Simulation summary

formula & system & method & remark & mean bond length of O bound to 4 cations (at the polarization's negative face) [Å] & mean Bader charge of O bound to 4 cations (at the polarization's negative face) [e] \\
\hline
isolated slab with 10 metal-atom layers built from bulk ferroelectric Pca21 HfO$_{2}$ in the (111) orientation & polar axis c, with 1 × (F⁻ added on the positive face and O replaced by F on the negative face) per 45 Å² cell & r2SCAN+rVV10 & not checked against measurements & 2.17 & -1.33 \\